the reaction Ru(acac)* → Ru(CH3C(O)CHC(CH2)O)* + H* on Ru(10-11) (acac: acetylacetonate) was studied in r2SCAN+rVV10//rev-vdW-DF2 (remark: this method puts whole depositions too far uphill; close to its periodic image, so may depend on the cell's size), where its reaction energy with each species adsorbed separately equals -0.67 eV.
Mo(PF2)(PF3)(ads) → Mo(PF2)(ads) + PF3(ads) on Mo(110) was studied in rev-vdW-DF2 (remark: this method puts whole depositions too far uphill), where its reaction energy with each species adsorbed separately equals 0.40 eV.